DFT-PBEsol run on TiVInC (P63mc) finished: average volume per atom = 13.8 Å^3/atom
PET-OMAD-S (machine-learned potential) run on TiMo3 (Fm-3m) finished: average volume per atom = 15.2 Å^3/atom
DFT-HSE06 run on Ta3Pt (Pm-3n) finished: average volume per atom = 17.1 Å^3/atom
DFT-HSE06 run on Hf4Ti2Si3Ge (Amm2) finished: average volume per atom = 17.3 Å^3/atom
DFT-r2SCAN run on Rb4NaAgLi2Te4 (I-42m) finished: average volume per atom = 34.0 Å^3/atom
DFT-r2SCAN run on Y3Ir2AgIn3 (P-62m) finished: average volume per atom = 21.8 Å^3/atom
HSE06+D3 run on MgAsSe3 (R-3) finished: average volume per atom = 25.2 Å^3/atom
DFT-r2SCAN run on MnCoFePt5Pd2Ni2 (Pm) finished: average volume per atom = 14.0 Å^3/atom
PET-MAD-S 1.6+D3(BJ) (machine-learned potential) run on Sn2Ge2S3Se5 (Pm) finished: average volume per atom = 23.4 Å^3/atom
DFT-PBEsol run on Ni4CuAl5 (P4/mmm) finished: average volume per atom = 12.0 Å^3/atom
DFT-r2SCAN run on TiTaRu2Al4 (P4mm) finished: average volume per atom = 15.6 Å^3/atom
GAM run on Sc2LiAl2 (P4/mbm) (remark: doubtful: it relaxed to a cell whose proportions differ from the given one's by over 8%) finished: average volume per atom = 18.8 Å^3/atom
DFT-HSE06 run on Na2NiO3 (C2/m) finished: average volume per atom = 10.0 Å^3/atom
DFT-PBEsol run on Zr6PdSe2 (P-62m) finished: average volume per atom = 19.5 Å^3/atom
MACE-MPA-0 (machine-learned potential) run on Ba2Mn2As2N (C2/m) finished: average volume per atom = 21.7 Å^3/atom
DFT-r2SCAN run on MgHf2O5 (Cmcm) finished: average volume per atom = 13.1 Å^3/atom